First-principles data

- TaPt3 [P2_1/m], crystal structure from r²SCAN, cell edges a, b, c in order of increasing length: HSE06 ⟨v_F⟩ 5.09 ×10⁵ m/s
- La4C2Cl5 [Immm], crystal structure from r²SCAN, cell edges a, b, c in order of increasing length: r2SCAN + spin-orbit coupling (remark: without dispersion, so weakly bound layers or chains may lie too far apart) ⟨v_F⟩ 4.34 ×10⁵ m/s
- La3Pd4 [R-3], r2SCAN-relaxed structure: r2SCAN ⟨v_F⟩ 3.32 ×10⁵ m/s
- SrAl2H2 [P-3m1], r2SCAN structure: LAK (remark: its Fermi surface is small, so slight doping could change this greatly) ⟨v_F⟩ 4.90 ×10⁵ m/s
- BaNi12B6 [R-3m], r2SCAN-relaxed structure: HSE06 ⟨v_F⟩ 3.79 ×10⁵ m/s
- Ta5Ge3 [I4/mcm], r2SCAN structure: r2SCAN ⟨v_F⟩ 3.46 ×10⁵ m/s
- Zr2Ni12P7 [P-6], r2SCAN structure: PBEsol ⟨v_F⟩ 1.79 ×10⁵ m/s
- Pd2Zn [Pnma], r2SCAN-optimized geometry with lattice parameters b < a < c: LAK ⟨v_F⟩ 8.02 ×10⁵ m/s
- ScPtGa [Pnma], r2SCAN-optimized geometry with lattice parameters b < a < c: HSE06 ⟨v_F⟩ 7.23 ×10⁵ m/s
- Fe2P-type Pd2Ge, r2SCAN-relaxed structure: HSE06 ⟨v_F⟩ 9.87 ×10⁵ m/s
- PdSbSe [P213], r2SCAN structure: LAK ⟨v_F⟩ 4.47 ×10⁵ m/s
- HP-LaPtSn, r2SCAN-relaxed structure: PBEsol ⟨v_F⟩ 3.80 ×10⁵ m/s